## tin oxide SnO, 2D slab, uniaxial strain of +4% in the sheet plane, transverse to the shortest primitive vector, no Poisson relaxation
rSCAN results
remark: doubtful: it relaxed to a cell whose proportions differ from the given one's by over 8%
me*: 0.55 m0

## LaAsSe3 (space group P21/m)
DFT-PBE results
me*: 0.42 m0

## zirconium platinum germanide ZrPtGe (space group F-43m)
DFT-PBE results
me*: 1.12 m0

## Sc4SeTe5 (space group Cm)
rVV10 results
me*: 0.66 m0

## HfZrSnO6 (space group P3m1)
DFT-PBE results
me*: 0.68 m0

## ZnBe3S3Se (space group R3m)
DFT-r2SCAN results
me*: 0.39 m0

## Li4TeSeO8 (space group Amm2), biaxially strained by +3% in the (001) plane
DFT-PBEsol results
me*: 0.71 m0

## Sc3AlN4 (space group P-43m), +1.5% uniaxial strain along [110], other dimensions held
GLLB-SC results
me*: 0.43 m0